{"formula": "K2ScSbTeS3", "sg": "Pm", "xc": "vdW-DF2", "remark": "doubtful: it includes the strain energy of another functional's geometry", "ΔE_mix vs. P2/m K₂ScSbTe₄ and P2/m K₂ScSbS₄ [meV/atom]": 34.09}